DFT results

tetragonal CsF2K (space group P4/mmm, #123), neutral fluorine vacancy (VF) (next to 4 Cs and 2 K), 32-atom cell, chemical potentials of the pure elements by PBEsol => formation energy 6.0 eV
MoPt2-type Pt2W, neutral tungsten vacancy (VW), Pt-rich environment, 27 atoms per supercell by PET-OMat-S (machine-learned potential) => formation energy 1.2 eV
SnGeSe2 (space group Pmc21), neutral Ge vacancy, 32-atom cell, from the pure elements by rVV10 => formation energy 1.6 eV
Au5Sn (space group R32), neutral Au vacancy (next to 9 Au and 3 Sn), 24-atom cell, Au-rich by PBEsol => formation energy 0.3 eV